First-principles data

BeZnS2 [R3m, #160], (11-20) surface plane, 7.2 Å thick film by DFT-PBEsol => ionisation energy 6.31 eV
Janus SnSSe [P3m1], sheet, 2 layers by revPBE+D3(BJ) (remark: doubtful) => ionisation energy 5.74 eV
wurtzite HgSe, (11-20) surface plane, 6.5 Å thick film by DFT-PBEsol => ionisation energy 5.55 eV; vs experiment: HgSe (F-43m): ionisation energy 5.8 eV (photoelectric threshold)
ordered Si0.5Ge0.5 [Imm2, #44], (010) surface plane, 6.5 Å thick hydrogen-passivated film by DFT-PBEsol => ionisation energy 4.58 eV